DFT results

Crystal	Symmetry	Case	Functional	Remark	Result	measured
Rb2HgF5	P4/mmm	on the lattice of Cs2HgF5	r²SCAN	without LO-TO splitting	top optical phonon 432 cm⁻¹	-
YHOSe	P2₁/m	-	GGA-PBEsol	-	mean electronic relative permittivity 5.670; long-wavelength refractive index (mean over directions) 2.381	-
PdCsBr₃	C2/m	+1.5% biaxial strain parallel to (100)	r²SCAN	without LO-TO splitting	top optical phonon 257 cm⁻¹	-
coesite (SiO₂)	-	+2.4% biaxial (100) strain at constant perpendicular cell length	GGA-PBEsol	-	static permittivity 5	unstrained SiO2 (amorphous, fused silica): static permittivity = 4 (DC)